Simulation summary

## Ti$_{3}$GeN$_{4}$O$_{2}$ [P1]
r2SCAN+D3(BJ) results
remark: doubtful: it includes the strain energy of another functional's geometry
formation energy: -1.66 eV/atom